Relaxed structures from a DFT study of Al(C2H5)3 adsorbed on Al/Co-terminated CoAl(110) precovered with 4.4 CO per nm²

They can include metastable forms and reference structures, such as a clean host or a free molecule. Learned potentials proposed many of the starting structures, and made any amorphous part.

A slab (Al33C10Co32H15O4), relaxed in rev-vdW-DF2 with the first 32 atoms held:
94
Lattice="9.8332 0 0 -3.2777 9.2708 0 0 0 25" pbc="T T F"
Al 0 0 6
Co 2.458 0 6
Al 4.917 0 6
Co 7.375 0 6
Co -0.819 2.318 6
Al 1.639 2.318 6
Co 4.097 2.318 6
Al 6.555 2.318 6
Al -1.639 4.635 6
Co 0.819 4.635 6
Al 3.278 4.635 6
Co 5.736 4.635 6
Co -2.458 6.953 6
Al 0 6.953 6
Co 2.458 6.953 6
Al 4.917 6.953 6
Co 0.819 1.159 8.007
Al 3.278 1.159 8.007
Co 5.736 1.159 8.007
Al 8.194 1.159 8.007
Al 0 3.477 8.007
Co 2.458 3.477 8.007
Al 4.917 3.477 8.007
Co 7.375 3.477 8.007
Co -0.819 5.794 8.007
Al 1.639 5.794 8.007
Co 4.097 5.794 8.007
Al 6.555 5.794 8.007
Al -1.639 8.112 8.007
Co 0.819 8.112 8.007
Al 3.278 8.112 8.007
Co 5.736 8.112 8.007
Al -0.001 0.01 9.993
Co 7.371 0.009 10.021
Al 1.636 2.302 9.99
Co 4.101 2.317 10.028
Al 6.55 2.332 10.009
Co 9.006 2.328 9.977
Co 0.844 4.615 10.017
Al 3.286 4.631 10.015
Al -1.625 4.661 10.029
Co 5.721 4.664 10.014
Al -0.001 6.937 10.028
Co 2.464 6.936 10.021
Al 4.916 6.961 10.02
Co 7.366 6.956 10.033
Co -0.818 9.257 9.983
Al 1.631 9.261 10.006
Co 0.813 1.153 11.909
Co 7.387 3.517 11.94
Al 3.265 1.141 12.017
Al 8.177 1.221 12.036
Al -0.025 3.462 12.03
Al -1.648 8.116 12.038
Co 0.802 8.122 11.961
Al 3.267 8.127 12.012
Co 5.72 1.152 12.082
Co 2.453 3.427 12.052
Al 4.961 3.499 12.064
Al 1.619 5.757 12.057
Co 4.083 5.817 12.079
Al 6.577 5.793 12.11
Co -0.761 5.852 12.115
Co 5.747 8.178 12.074
C 5.697 1.087 13.81
C 2.498 3.188 13.766
C 3.915 5.988 13.799
C 5.89 8.487 13.776
C 0.296 6.037 13.953
H 0.747 8.207 13.99
H 1.345 5.66 14.088
Al 7.904 4.171 14.181
H -0.001 2.384 14.579
C 0.27 7.414 14.623
H -0.171 5.312 14.654
H -0.757 7.75 14.833
O 2.572 3.053 14.921
O 3.743 6.132 14.942
O 5.971 8.671 14.923
O 5.68 1.033 14.974
H 6.326 6.115 15.08
C -0.803 2.839 15.19
H 8.305 2.012 15.337
C 6.893 5.271 15.496
H 0.841 7.423 15.569
H 5.19 3.879 15.671
H 7.642 5.73 16.17
C 5.955 4.356 16.305
H 0.525 4.061 16.444
C -0.249 3.284 16.549
H 6.504 3.541 16.802
H 0.216 2.444 17.09
H 5.413 4.913 17.085
H -1.039 3.694 17.195

A slab (Al33C10Co32H15O4), relaxed in rev-vdW-DF2 with the first 32 atoms held:
94
Lattice="9.8332 0 0 -3.2777 9.2708 0 0 0 25" pbc="T T F"
Al 0 0 6
Co 2.458 0 6
Al 4.917 0 6
Co 7.375 0 6
Co -0.819 2.318 6
Al 1.639 2.318 6
Co 4.097 2.318 6
Al 6.555 2.318 6
Al -1.639 4.635 6
Co 0.819 4.635 6
Al 3.278 4.635 6
Co 5.736 4.635 6
Co -2.458 6.953 6
Al 0 6.953 6
Co 2.458 6.953 6
Al 4.917 6.953 6
Co 0.819 1.159 8.007
Al 3.278 1.159 8.007
Co 5.736 1.159 8.007
Al 8.194 1.159 8.007
Al 0 3.477 8.007
Co 2.458 3.477 8.007
Al 4.917 3.477 8.007
Co 7.375 3.477 8.007
Co -0.819 5.794 8.007
Al 1.639 5.794 8.007
Co 4.097 5.794 8.007
Al 6.555 5.794 8.007
Al -1.639 8.112 8.007
Co 0.819 8.112 8.007
Al 3.278 8.112 8.007
Co 5.736 8.112 8.007
Al 4.929 0.015 9.995
Al 1.617 2.299 9.978
Co 4.074 2.34 9.999
Al 6.545 2.31 10.008
Co 8.98 2.325 9.994
Co 0.825 4.64 10.003
Co 5.74 4.633 10.045
Al 8.19 4.642 10.009
Co -2.437 6.938 10.021
Al 0.006 6.961 10.012
Co 2.465 6.966 10.027
Co -0.801 9.253 10.001
Co 4.097 9.266 9.992
Al 6.556 9.267 10
Al 3.294 4.653 10.055
Al 4.918 6.94 10.053
Co 0.803 1.15 11.923
Co 5.738 1.17 11.927
Al 3.276 1.154 11.986
Co 2.364 3.387 12.017
Al -0.047 3.47 11.972
Al 1.677 5.787 12.01
Co 5.736 8.123 11.961
Al 8.214 1.129 12.101
Al 4.888 3.469 12.085
Co 7.353 3.486 12.067
Co -0.768 5.822 12.056
Al 6.562 5.829 12.104
Al -1.684 8.135 12.109
Al 3.308 8.114 12.074
Co 0.857 8.167 12.067
Co 4.095 5.763 12.242
C 1.898 2.84 13.606
C 0.816 8.616 13.745
C 7.575 3.466 13.785
C -0.367 5.818 13.751
Al 5.068 7.336 14.196
H 6.535 0.949 14.31
H 2.714 5.127 14.343
C 3.794 5.33 14.317
H 4.469 3.217 14.464
O 1.658 2.578 14.723
O 7.768 3.505 14.931
O -0.054 5.793 14.872
H -1.967 8.549 14.865
O 0.729 8.912 14.868
C 4.523 4.176 15.013
H 7.258 6.025 15.013
H 3.798 6.158 15.065
H 5.58 4.398 15.183
C 7.031 0.643 15.261
H 8.033 1.098 15.26
C 6.599 6.823 15.378
H 2.814 7.975 15.437
C 3.825 8.407 15.392
C -2.41 8.059 15.752
H 4.064 3.975 15.997
H 6.449 1.127 16.065
H -3.025 8.829 16.245
H 6.116 6.412 16.286
H -1.574 7.817 16.429
H 4.292 8.155 16.365

A slab (Al33C10Co32H15O4), relaxed in rev-vdW-DF2 with the first 32 atoms held:
94
Lattice="9.8332 0 0 -3.2777 9.2708 0 0 0 25" pbc="T T F"
Al 0 0 6
Co 2.458 0 6
Al 4.917 0 6
Co 7.375 0 6
Co -0.819 2.318 6
Al 1.639 2.318 6
Co 4.097 2.318 6
Al 6.555 2.318 6
Al -1.639 4.635 6
Co 0.819 4.635 6
Al 3.278 4.635 6
Co 5.736 4.635 6
Co -2.458 6.953 6
Al 0 6.953 6
Co 2.458 6.953 6
Al 4.917 6.953 6
Co 0.819 1.159 8.007
Al 3.278 1.159 8.007
Co 5.736 1.159 8.007
Al 8.194 1.159 8.007
Al 0 3.477 8.007
Co 2.458 3.477 8.007
Al 4.917 3.477 8.007
Co 7.375 3.477 8.007
Co -0.819 5.794 8.007
Al 1.639 5.794 8.007
Co 4.097 5.794 8.007
Al 6.555 5.794 8.007
Al -1.639 8.112 8.007
Co 0.819 8.112 8.007
Al 3.278 8.112 8.007
Co 5.736 8.112 8.007
Al 4.901 0 10.009
Co 7.349 0.028 10.004
Co -0.808 2.304 10.007
Al 1.638 2.306 10.009
Co 4.099 2.328 10.028
Al 6.551 2.338 10.016
Al -1.617 4.649 10.032
Co 0.845 4.612 10.021
Al 3.288 4.638 10.014
Co 5.725 4.669 10.015
Co -2.45 6.93 10
Al 0.002 6.936 10.022
Co 2.46 6.945 10.019
Al 4.916 6.969 9.999
Co -0.837 9.268 10.002
Al 6.541 9.259 9.989
Co 7.4 3.524 11.95
Co 5.719 8.126 11.911
Al 3.264 1.155 12.009
Al 1.631 5.761 12.044
Al -1.661 8.075 11.999
Co 0.789 8.127 11.965
Al 3.262 8.155 12.002
Co 0.775 1.083 12.061
Co 5.711 1.177 12.096
Al 8.164 1.202 12.066
Al -0.016 3.45 12.051
Co 2.472 3.452 12.055
Al 4.964 3.52 12.068
Co -0.748 5.844 12.122
Al 6.576 5.803 12.109
Co 4.099 5.861 12.076
C 0.673 0.593 13.723
C 5.684 1.187 13.828
C 2.552 3.364 13.785
C 3.949 6.261 13.755
C 0.336 6.099 13.934
H 0.817 8.285 13.852
H 1.379 5.7 14.064
Al 7.924 4.385 14.161
C 0.36 7.506 14.533
H -0.125 5.425 14.687
O 0.648 0.258 14.842
H 0.062 2.795 14.795
H -0.646 7.86 14.797
O 2.616 3.31 14.947
H 6.35 6.45 14.884
O 3.76 6.538 14.873
O 5.657 1.183 14.992
C -0.834 3.154 15.322
H 8.365 2.252 15.433
C 6.868 5.597 15.351
H 0.997 7.561 15.435
H 5.133 4.245 15.507
H 7.611 6.053 16.033
C 5.881 4.731 16.154
H 0.291 4.514 16.633
C -0.421 3.675 16.706
H 6.397 3.923 16.697
H 5.319 5.321 16.895
H 0.08 2.889 17.295
H -1.28 4.028 17.293

A slab (Al33C10Co32H15O4), relaxed in rev-vdW-DF2 with the first 32 atoms held:
94
Lattice="9.8332 0 0 -3.2777 9.2708 0 0 0 25" pbc="T T F"
Al 0 0 6
Co 2.458 0 6
Al 4.917 0 6
Co 7.375 0 6
Co -0.819 2.318 6
Al 1.639 2.318 6
Co 4.097 2.318 6
Al 6.555 2.318 6
Al -1.639 4.635 6
Co 0.819 4.635 6
Al 3.278 4.635 6
Co 5.736 4.635 6
Co -2.458 6.953 6
Al 0 6.953 6
Co 2.458 6.953 6
Al 4.917 6.953 6
Co 0.819 1.159 8.007
Al 3.278 1.159 8.007
Co 5.736 1.159 8.007
Al 8.194 1.159 8.007
Al 0 3.477 8.007
Co 2.458 3.477 8.007
Al 4.917 3.477 8.007
Co 7.375 3.477 8.007
Co -0.819 5.794 8.007
Al 1.639 5.794 8.007
Co 4.097 5.794 8.007
Al 6.555 5.794 8.007
Al -1.639 8.112 8.007
Co 0.819 8.112 8.007
Al 3.278 8.112 8.007
Co 5.736 8.112 8.007
Al 0.012 0.007 9.992
Co 2.465 0.015 9.982
Al 1.625 2.315 9.999
Co 4.059 2.332 10.01
Al 6.547 2.321 10.03
Co 8.988 2.319 10.005
Co 0.806 4.643 10.018
Al 3.273 4.636 10.019
Co 5.725 4.628 10.037
Al 8.175 4.619 10.048
Co -2.444 6.948 10.016
Co 2.495 6.946 10.01
Al 0.018 6.966 9.999
Al 4.928 6.954 10.024
Al 1.64 9.268 9.983
Co 4.124 9.252 10.009
Co 5.708 1.131 11.91
Co 0.813 1.167 11.919
Co 0.861 8.144 11.913
Al -0.044 3.476 12.012
Al 1.658 5.832 12.024
Al 6.581 5.787 12.025
Al -1.575 8.141 12.002
Al 8.157 1.138 12.057
Al 4.874 3.422 12.08
Co 7.32 3.418 12.148
Co 2.397 3.465 12.053
Co -0.783 5.838 12.068
Co 4.126 5.794 12.088
Al 3.281 8.143 12.138
Co 5.816 8.152 12.055
Al 3.306 1.154 12.151
C 2.022 3.568 13.742
C 6.236 8.359 13.729
H 7.754 4.026 13.84
C 4.226 5.805 13.828
C -0.64 6.085 13.779
Al 5.993 1.617 14.336
C 7.334 3.219 14.509
H 3.952 8.514 14.492
H 2.785 0.984 14.757
H -0.672 2.023 14.839
O 1.756 3.72 14.865
O -0.562 6.236 14.93
O 6.521 8.466 14.854
H 2.242 8.556 14.905
O 4.308 5.801 14.986
H 6.626 3.832 15.098
C 3.21 9.069 15.091
H 4.089 3.191 15.317
C 8.508 2.733 15.375
C 4.473 2.182 15.518
C 3.336 1.179 15.701
H -0.692 3.567 15.716
H 3.702 0.198 16.044
H 8.145 2.207 16.27
H 2.575 1.521 16.423
H 5.022 2.284 16.479
C 3.581 8.954 16.573
H 7.875 0.054 16.766
H 3.55 7.907 16.917
H 6.166 0.256 17.21

A slab (Al33C10Co32H15O4), relaxed in rev-vdW-DF2 with the first 32 atoms held:
94
Lattice="9.8332 0 0 -3.2777 9.2708 0 0 0 25" pbc="T T F"
Al 0 0 6
Co 2.458 0 6
Al 4.917 0 6
Co 7.375 0 6
Co -0.819 2.318 6
Al 1.639 2.318 6
Co 4.097 2.318 6
Al 6.555 2.318 6
Al -1.639 4.635 6
Co 0.819 4.635 6
Al 3.278 4.635 6
Co 5.736 4.635 6
Co -2.458 6.953 6
Al 0 6.953 6
Co 2.458 6.953 6
Al 4.917 6.953 6
Co 0.819 1.159 8.007
Al 3.278 1.159 8.007
Co 5.736 1.159 8.007
Al 8.194 1.159 8.007
Al 0 3.477 8.007
Co 2.458 3.477 8.007
Al 4.917 3.477 8.007
Co 7.375 3.477 8.007
Co -0.819 5.794 8.007
Al 1.639 5.794 8.007
Co 4.097 5.794 8.007
Al 6.555 5.794 8.007
Al -1.639 8.112 8.007
Co 0.819 8.112 8.007
Al 3.278 8.112 8.007
Co 5.736 8.112 8.007
Co 2.437 0.005 10.006
Co 7.364 0.003 10.029
Al 9.818 -0.001 10.012
Co -0.799 2.31 10.006
Al 1.642 2.321 10.008
Co 4.106 2.323 10.021
Al 6.563 2.322 10.011
Co 0.847 4.625 10.025
Al 3.293 4.644 9.996
Co 5.75 4.641 9.988
Al -1.615 4.653 10.034
Al -0.009 6.947 10.021
Al 4.902 6.947 9.998
Co 2.436 6.951 9.999
Co 7.354 6.951 10.017
Al 1.624 9.264 10.009
Co 4.09 5.804 11.917
Al 3.278 1.175 12.001
Al 4.967 3.501 12.039
Co 7.388 3.496 11.962
Al -1.692 8.106 12.016
Co 0.768 8.136 11.976
Al 3.235 8.098 12.019
Co 5.723 1.148 12.084
Co 0.823 1.153 12.062
Al 8.188 1.207 12.057
Al -0.035 3.483 12.062
Co 2.493 3.502 12.056
Al 1.636 5.784 12.08
Al 6.586 5.778 12.08
Co -0.753 5.895 12.082
Co 5.672 8.092 12.074
C 1.036 0.963 13.778
C 5.729 1.062 13.809
C 2.676 3.621 13.772
C 5.409 8.054 13.788
C 0.29 6.153 13.901
H 0.746 8.348 13.905
H 1.29 5.703 14.131
Al 7.505 3.955 14.29
H -0.352 5.475 14.485
C 0.299 7.539 14.548
H 5.239 5.225 14.696
H 0.075 3.163 14.825
H -0.715 7.874 14.809
O 1.215 0.798 14.916
O 2.76 3.683 14.933
O 5.234 8.088 14.938
O 5.74 0.998 14.974
C 6.085 4.904 15.334
C -0.853 3.225 15.419
H 0.918 7.567 15.464
H 8.707 2.166 15.599
H 6.55 5.847 15.683
H 5.029 3.201 16.246
C 5.546 4.122 16.546
H -0.257 4.964 16.636
C -0.536 3.905 16.76
H 4.825 4.726 17.12
H 6.351 3.831 17.235
H 0.307 3.409 17.269
H 8.44 3.879 17.447

A slab (Al33C10Co32H15O4), relaxed in rev-vdW-DF2 with the first 32 atoms held:
94
Lattice="9.8332 0 0 -3.2777 9.2708 0 0 0 25" pbc="T T F"
Al 0 0 6
Co 2.458 0 6
Al 4.917 0 6
Co 7.375 0 6
Co -0.819 2.318 6
Al 1.639 2.318 6
Co 4.097 2.318 6
Al 6.555 2.318 6
Al -1.639 4.635 6
Co 0.819 4.635 6
Al 3.278 4.635 6
Co 5.736 4.635 6
Co -2.458 6.953 6
Al 0 6.953 6
Co 2.458 6.953 6
Al 4.917 6.953 6
Co 0.819 1.159 8.007
Al 3.278 1.159 8.007
Co 5.736 1.159 8.007
Al 8.194 1.159 8.007
Al 0 3.477 8.007
Co 2.458 3.477 8.007
Al 4.917 3.477 8.007
Co 7.375 3.477 8.007
Co -0.819 5.794 8.007
Al 1.639 5.794 8.007
Co 4.097 5.794 8.007
Al 6.555 5.794 8.007
Al -1.639 8.112 8.007
Co 0.819 8.112 8.007
Al 3.278 8.112 8.007
Co 5.736 8.112 8.007
Co 2.459 0 10.049
Al 4.921 0.007 10.005
Al 1.641 2.323 10.009
Co 4.095 2.315 9.991
Al 6.549 2.312 10.005
Co 9.011 2.32 10.022
Al -1.638 4.644 10.015
Co 0.819 4.637 9.979
Al 3.275 4.63 10.01
Co 5.736 4.635 10.037
Al -0.007 6.947 10.009
Co -2.455 6.955 10
Co 2.459 6.952 10.027
Al 4.925 6.955 10.011
Co 4.099 9.269 9.976
Al 6.556 9.266 10.014
Co 5.735 1.156 11.93
Co 2.456 3.474 11.934
Co -0.815 5.804 11.946
Co 5.742 8.106 11.936
Al 8.188 1.129 12.038
Al -0.003 3.508 12.044
Al 1.633 5.768 12.047
Al 3.304 8.128 12.042
Co 0.817 1.185 12.076
Al 3.287 1.173 12.092
Co 7.363 3.45 12.071
Al 4.898 3.464 12.064
Co 4.098 5.796 12.082
Al 6.57 5.796 12.087
Al -1.652 8.117 12.115
Co 0.833 8.108 12.069
C 0.672 1.405 13.79
C 7.331 3.257 13.793
C 4.07 5.827 13.814
C 1.015 8.016 13.753
H -1.695 8.289 14.645
H -1.185 5.794 14.721
H 3.279 1.488 14.797
H 6.888 6.061 14.75
O 0.556 1.573 14.935
O 7.311 3.115 14.946
O 1.157 7.934 14.926
O 4.051 5.849 14.975
H 4.969 1.353 15.325
C -2.006 6.244 15.315
C -1.764 7.721 15.604
C 3.959 1.648 15.657
H 3.982 2.74 15.826
H -2.643 8.157 16.112
H 1.543 5.477 16.185
H 7.744 5.648 16.237
Al -0.091 8.176 16.614
C 3.505 0.854 16.89
H 0.046 4.903 16.939
C 0.996 5.419 17.142
H 2.56 1.288 17.266
H 4.241 0.997 17.7
H 1.586 4.758 17.799
C 0.776 6.813 17.76
H 1.751 7.236 18.066
H 0.208 6.709 18.703

A slab (Al33C10Co32H15O4), relaxed in rev-vdW-DF2 with the first 32 atoms held:
94
Lattice="9.8332 0 0 -3.2777 9.2708 0 0 0 25" pbc="T T F"
Al 0 0 6
Co 2.458 0 6
Al 4.917 0 6
Co 7.375 0 6
Co -0.819 2.318 6
Al 1.639 2.318 6
Co 4.097 2.318 6
Al 6.555 2.318 6
Al -1.639 4.635 6
Co 0.819 4.635 6
Al 3.278 4.635 6
Co 5.736 4.635 6
Co -2.458 6.953 6
Al 0 6.953 6
Co 2.458 6.953 6
Al 4.917 6.953 6
Co 0.819 1.159 8.007
Al 3.278 1.159 8.007
Co 5.736 1.159 8.007
Al 8.194 1.159 8.007
Al 0 3.477 8.007
Co 2.458 3.477 8.007
Al 4.917 3.477 8.007
Co 7.375 3.477 8.007
Co -0.819 5.794 8.007
Al 1.639 5.794 8.007
Co 4.097 5.794 8.007
Al 6.555 5.794 8.007
Al -1.639 8.112 8.007
Co 0.819 8.112 8.007
Al 3.278 8.112 8.007
Co 5.736 8.112 8.007
Al 4.924 0.009 10.003
Co 7.376 0.011 9.98
Co -0.811 2.315 10.034
Al 1.639 2.311 10.02
Co 4.09 2.336 10.018
Al 6.557 2.334 10.027
Co 0.834 4.608 10.014
Al 3.27 4.64 10.016
Al 8.181 4.61 10.03
Co 5.711 4.655 10.018
Co -2.45 6.944 9.977
Al 0.007 6.941 10.01
Co 2.455 6.954 10.029
Al 4.92 6.968 9.991
Co -0.816 9.263 10.022
Al 6.556 9.261 9.994
Co 5.751 1.145 11.943
Co -0.83 5.757 11.94
Co 5.744 8.118 11.91
Al 3.289 1.147 12.015
Al 8.197 1.155 12.042
Al 6.582 5.808 12.027
Al -1.619 8.052 12.038
Al 3.293 8.131 12.021
Co 0.806 1.094 12.074
Co 7.317 3.421 12.116
Al -0.023 3.48 12.11
Co 2.471 3.456 12.078
Al 4.939 3.505 12.065
Al 1.594 5.774 12.067
Co 4.105 5.842 12.053
Co 0.84 8.125 12.084
C 0.659 0.799 13.777
C 2.636 3.283 13.8
C 4.073 6.073 13.768
C 0.878 8.215 13.81
C 6.267 3.27 13.964
H 5.191 3.571 14.09
H 5.908 1.105 14.155
Al -1.329 5.132 14.188
H 6.676 4.074 14.613
H 6.571 6.914 14.57
C 6.391 1.938 14.713
O 0.575 0.627 14.926
H 7.443 1.654 14.871
O 2.803 3.138 14.943
O 4.011 6.203 14.924
O 0.901 8.281 14.973
H 0.225 3.177 15.111
C 7.382 6.478 15.183
H -1.732 7.313 15.311
C -0.326 4.038 15.512
H 1.396 5.414 15.646
H 5.893 1.978 15.699
H -1.078 3.608 16.2
C 0.631 4.958 16.295
H 6.083 5.26 16.471
C 6.843 6.053 16.554
H 0.097 5.788 16.783
H 1.175 4.408 17.08
H 6.365 6.896 17.079
H 7.644 5.673 17.206

A slab (Al33C10Co32H15O4), relaxed in rev-vdW-DF2 with the first 32 atoms held:
94
Lattice="9.8332 0 0 -3.2777 9.2708 0 0 0 25" pbc="T T F"
Al 0 0 6
Co 2.458 0 6
Al 4.917 0 6
Co 7.375 0 6
Co -0.819 2.318 6
Al 1.639 2.318 6
Co 4.097 2.318 6
Al 6.555 2.318 6
Al -1.639 4.635 6
Co 0.819 4.635 6
Al 3.278 4.635 6
Co 5.736 4.635 6
Co -2.458 6.953 6
Al 0 6.953 6
Co 2.458 6.953 6
Al 4.917 6.953 6
Co 0.819 1.159 8.007
Al 3.278 1.159 8.007
Co 5.736 1.159 8.007
Al 8.194 1.159 8.007
Al 0 3.477 8.007
Co 2.458 3.477 8.007
Al 4.917 3.477 8.007
Co 7.375 3.477 8.007
Co -0.819 5.794 8.007
Al 1.639 5.794 8.007
Co 4.097 5.794 8.007
Al 6.555 5.794 8.007
Al -1.639 8.112 8.007
Co 0.819 8.112 8.007
Al 3.278 8.112 8.007
Co 5.736 8.112 8.007
Al -0.001 0.008 10.012
Co 2.454 0.001 10.012
Co 7.382 0.007 10.021
Co -0.791 2.319 10.008
Al 1.654 2.322 9.994
Co 4.134 2.306 10.008
Al 6.567 2.325 10.015
Co 0.799 4.631 9.985
Al 3.276 4.62 9.993
Al -1.637 4.659 10.034
Co 5.715 4.652 10.021
Al -0.017 6.946 10.029
Co 2.456 6.941 10.001
Al 4.908 6.951 10.016
Co 7.349 6.955 10.025
Al 1.639 9.258 10.012
Co 2.461 3.471 11.906
Co 7.394 3.515 11.948
Al 3.316 1.173 12.004
Al 1.608 5.754 11.972
Al -1.671 8.107 12.01
Co 0.807 8.096 11.998
Al 3.273 8.105 11.989
Co 5.752 1.138 12.093
Co 0.875 1.19 12.067
Al 8.208 1.22 12.053
Al -0.016 3.488 12.076
Al 4.953 3.476 12.094
Co 4.037 5.759 12.072
Al 6.543 5.785 12.103
Co 5.718 8.133 12.073
Co -0.791 5.866 12.171
C 1.295 1.209 13.748
C 3.566 5.708 13.741
C 5.822 0.974 13.815
H 1.134 8.011 13.754
C 5.622 8.289 13.803
C -0.221 6.245 14.131
Al 7.845 4.248 14.203
H 0.506 5.493 14.474
C 0.331 7.626 14.476
H -0.442 8.393 14.605
H -1.103 6.13 14.802
O 1.603 1.148 14.872
H 0.322 3.303 14.897
O 3.21 5.732 14.853
H 5.845 5.887 14.927
O 5.869 0.824 14.969
O 5.552 8.415 14.957
H 4.934 3.507 15.134
H 8.875 2.189 15.335
C -0.685 3.261 15.349
C 6.451 5.089 15.372
H 0.931 7.614 15.406
C 5.537 3.985 15.927
H 6.997 5.567 16.206
H 6.108 3.178 16.413
H 4.821 4.38 16.665
C -0.594 3.753 16.8
H -0.282 4.809 16.857
H 8.274 3.672 17.323
H 0.14 3.167 17.378

A slab (Al32C4Co32O4), relaxed in rev-vdW-DF2 with the first 32 atoms held:
72
Lattice="9.8332 0 0 -3.2777 9.2708 0 0 0 25" pbc="T T F"
Al 0 0 6
Co 2.458 0 6
Al 4.917 0 6
Co 7.375 0 6
Co -0.819 2.318 6
Al 1.639 2.318 6
Co 4.097 2.318 6
Al 6.555 2.318 6
Al -1.639 4.635 6
Co 0.819 4.635 6
Al 3.278 4.635 6
Co 5.736 4.635 6
Co -2.458 6.953 6
Al 0 6.953 6
Co 2.458 6.953 6
Al 4.917 6.953 6
Co 0.819 1.159 8.007
Al 3.278 1.159 8.007
Co 5.736 1.159 8.007
Al 8.194 1.159 8.007
Al 0 3.477 8.007
Co 2.458 3.477 8.007
Al 4.917 3.477 8.007
Co 7.375 3.477 8.007
Co -0.819 5.794 8.007
Al 1.639 5.794 8.007
Co 4.097 5.794 8.007
Al 6.555 5.794 8.007
Al -1.639 8.112 8.007
Co 0.819 8.112 8.007
Al 3.278 8.112 8.007
Co 5.736 8.112 8.007
Al 0.004 0.006 10.029
Co 2.439 0.016 10.008
Co -0.792 2.312 10.005
Al 1.649 2.328 10.005
Co 4.123 2.3 10.011
Al 6.569 2.324 10.014
Al -1.64 4.645 10.002
Co 0.824 4.633 9.987
Al 3.272 4.625 10.006
Co 5.714 4.65 10.009
Co 2.474 6.93 10.006
Al 4.913 6.949 10.03
Al -0.008 6.952 10.002
Co 7.346 6.974 10.016
Al 1.639 9.256 10.014
Co 4.1 9.27 10.027
Co 2.466 3.471 11.92
Co 7.394 3.505 11.917
Co -0.829 5.803 11.935
Co 0.801 8.085 11.917
Al 8.204 1.197 12.048
Al 3.248 8.093 12.049
Al 3.305 1.132 12.052
Co 5.755 1.148 12.094
Co 0.864 1.214 12.083
Al -0.023 3.524 12.1
Al 4.948 3.463 12.054
Co 4.065 5.741 12.086
Al 1.59 5.799 12.102
Al 6.582 5.785 12.111
Al -1.619 8.093 12.111
Co 5.722 8.128 12.074
C 5.796 1.125 13.83
C 1.041 1.471 13.796
C 3.908 5.528 13.807
C 5.69 8.176 13.816
O 1.149 1.621 14.942
O 5.827 1.107 14.989
O 3.822 5.405 14.957
O 5.664 8.211 14.975
